Ca5Ag4Zn [P4/mmm], (1 0 1) surface, 3.6 Å thick by HSEsol -> calculated bandgap energy 0.00 eV
WMo2Ru3 [P-6m2], (11-20) surface, 4.1 Å thick by DFT (r2SCAN) -> calculated bandgap energy 0.00 eV
Ag2SeO4 [Fddd], (001) surface, 15.7 Å film by hybrid DFT (HSE06) -> calculated bandgap energy 2.50 eV
Ba2SrB2O6 [C2/m], (100) surface, 8.5 Å film by hybrid DFT (HSE06) -> calculated bandgap energy 4.08 eV
Y3Sc2InN6 [C2/m], (1 0 0) surface, 10.0 Å thick by r2SCAN+D3(BJ) -> calculated bandgap energy 1.08 eV
rock-salt lead polonide, (0 0 1) surface, 6.6 Å thick by HSE12s -> calculated bandgap energy 1.20 eV
HfPtSi [P21/m] by hybrid DFT (HSE06) -> calculated bandgap energy 0.00 eV
La3Au2As4, (010)-cut slab, about 8 Å thick, orientation given in the ordered crystal's axes, with antimony in place of the outermost arsenic by DFT-PBEsol -> calculated bandgap energy 0.00 eV
strontium iodide (SrI2) [Pbca] by PBEsol+D3(BJ) -> calculated bandgap energy 4.00 eV
Ca2PdAu, (010) film, about 9 Å thick (on the ordered crystal's own axes), with Pt for the outermost Au by hybrid DFT (HSE06) -> calculated bandgap energy 0.00 eV
CsAuSe2S [C2/c], (0 0 1) surface, 3.5 Å thick by DFT (LDA) -> calculated bandgap energy 1.89 eV
zirconium monochloride (ZrCl) [P-3m1], isolated sheet, 1-layer slab by r2SCAN+D3(BJ) -> calculated bandgap energy 0.00 eV